First-principles data

formula  space group  case  method  electron band mass [m_0]
Na3AuTe2  I4132  +3.6% uniaxial strain along [111], other dimensions held  PBEsol  0.25